First-principles data

Compound	System	Theory	Remark	Result
parallel-plate capacitor of wurtzite-type ZnO(0001) with both Cu(111) plates grounded	8 cation planes thick, fcc Cu strained to fit the film, abrupt single-domain model	r²SCAN+rVV10	not checked against measurements	mid-film strain along the film normal, referenced to bulk with identical in-plane lattice constants 0.2 %; bulk value of the average out-of-plane cation–anion polar shift 0.63 Å
short-circuited capacitor of tetragonal P4mm BaTiO₃ (001) between a SrO-terminated SrRuO₃(001) bottom electrode and an Ag(001) top electrode	17 cation planes thick, ending in TiO2, cubic perovskite SrRuO3 and fcc Ag strained to fit the film, abrupt single-domain model, polarized away from the top interface, reached by spontaneous reversal from the opposite polarity	r²SCAN+rVV10	not checked against measurements	mid-film strain along the film normal, referenced to bulk with identical in-plane lattice constants 0.1 %; bulk value of the average out-of-plane cation–anion polar shift 0.14 Å
short-circuited capacitor of tetragonal P4mm PbTiO₃ (001) between a SrO-terminated SrRuO₃(001) bottom electrode and an Al(001) top electrode	17 cation planes thick, ending in TiO2, cubic perovskite SrRuO3 and fcc Al strained to fit the film, abrupt single-domain model, polarized away from the top interface	r²SCAN+rVV10	not checked against measurements; an electrode reconstructed	mid-film strain along the film normal, referenced to bulk with identical in-plane lattice constants -0.4 %